| Compound | Symmetry | Functional | Root-mean-square Fermi velocity [10⁵ m/s] |
|---|---|---|---|
| Pt$_5$TlSi | P4/mmm | r2SCAN meta-GGA | 5.39 |
| Pt5InSi | P4/mmm | r2SCAN meta-GGA | 5.51 |
| CaPtSi | P2$_1$/c | r2SCAN meta-GGA | 5.04 |